compound & symmetry & system & functional & volume strain ε$_V$ [%] \\
\hline
tetragonal ZrTiO$_4$ & P$\bar{4}$m2 & at 6 GPa & DFT (PBEsol) & -3.044 \\
ScGaN2 & P4/mmm & at 3 GPa & DFT (PBE) & -1.508 \\